Computed values

* HfTiVTe6 in P3m1, #156: TM (remark: doubtful: it includes the strain energy of another functional's geometry) E_f -0.65 eV/atom
* KHSO3 in P-1, #2: r²SCAN E_f -1.54 eV/atom
* CrGaF6 in P3, #143: r²SCAN E_f -2.98 eV/atom
* Ca2MgPt4Ge3 in P-4m2, #115: PET-OMat-S (machine-learned potential) E_f -0.82 eV/atom